{"compound": "ScCu3P2", "space_group": "P-3m1, #164", "method": "HSE06", "calculated E_gap [eV]": 0.00}
{"compound": "C11b MoGe2", "system": "(100) in-plane biaxial strain of -1.2%", "method": "HSE06", "D(E) averaged from about 0.2 eV below to about 0.2 eV above EF [states/eV per atom]": 0.056}
{"compound": "BaMg2LaFe", "space_group": "Imma, #74", "system": "chemically ordered, C2/m", "method": "r²SCAN", "volume per atom [Å³/atom]": 28.1}
{"compound": "Sr2IrCu", "space_group": "R3m, #160", "method": "PET-OMat-S (machine-learned potential)", "heat of formation [eV per atom]": -0.17}
{"compound": "InS", "space_group": "Pnnm, #58", "system": "uniaxial [100] strain of +3%", "method": "r²SCAN", "harmonic mean of the directional hole effective masses [m0]": 0.653, "strain-induced change in total energy [meV per atom]": 0.681, "uniaxial stress (+ tensile, − compressive) [GPa]": 0.332}
{"compound": "MoCr2Ge", "space_group": "Ama2", "method": "LDA", "D(E) averaged from about 0.2 eV below to about 0.2 eV above EF [states/eV per atom]": 0.716}
{"compound": "Mn6GaGe", "space_group": "P4/mmm, #123", "system": "(100) in-plane biaxial strain of +1%", "method": "HSE06", "magnetic moment per atom [Bohr magnetons per atom]": 1.01}
{"compound": "α-nitrogen (N)", "method": "HSE06+D3", "remark": "doubtful: two programs disagree under rev-vdW-DF2", "lattice parameter a [Å]": 5.546, "expt.": "a = 5.659 Å (α-N)"}
{"compound": "Fe2Pd2Ni3", "space_group": "C2/m, #12", "method": "v2-sregTM", "D(E) averaged from about 0.2 eV below to about 0.2 eV above EF [states/eV per atom]": 0.880, "spin polarisation near the Fermi level [%]": -71.58, "largest single-site spin moment (m_max) [μB]": 2.904}
{"compound": "SbSeO", "space_group": "I4/mmm, #139", "method": "MS0", "heat of formation [eV per atom]": -0.67}
{"compound": "Zn4NiCuGa2", "space_group": "P4/mmm, #123", "method": "PBEsol+SOC", "D(E) averaged from about 0.2 eV below to about 0.2 eV above EF [states/eV per atom]": 0.328}
{"compound": "CoPtRu6Si8", "space_group": "Pm, #6", "method": "MACE-MPA-0 (machine-learned potential)", "remark": "without LO-TO splitting", "top zone-centre optical mode [cm-1]": 405}
{"compound": "Cu2PbGeS2Se2", "space_group": "C2, #5", "method": "r²SCAN", "remark": "doubtful", "harmonic mean of the directional hole effective masses [m0]": 0.698}
{"compound": "La3IrCuNiAl3", "space_group": "P-62m, #189", "method": "PET-OMat-S (machine-learned potential)", "bulk modulus [GPa]": 73}
{"compound": "ordered Si0.5Sn0.5", "space_group": "P6_3mc, #186", "method": "mTASK", "calculated E_gap [eV]": 1.16}
{"compound": "ordered CaMg0.5Hg0.5P2", "space_group": "I-4m2, #119", "method": "r²SCAN", "D(E) averaged from about 0.2 eV below to about 0.2 eV above EF [states/eV per atom]": 0.169}